When a dilute Y solute in Ti4MoC5 (R-3m) is calculated with r2SCAN, the heat of solution of yttrium on the molybdenum sublattice is 0.20 eV, the Mo-site substitutional solution enthalpy of Y at solute saturation is 1.25 eV and the ΔV per Y-for-Mo substitution is 9.1 Å^3.